Formula & Method & Electronic DOS in a window of about ±0.4 eV centered on the Fermi energy [states/eV per atom] \\
\hline
cubic TiAl$_3$ & DFT-LDA & 0.555 \\